Computed values

| compound | symmetry | functional | DOS near E_F (about ±0.4 eV) [states/eV per atom] |
|---|---|---|---|
| MgPt2Ga2 | Pmmn | DFT-PBEsol | 0.335 |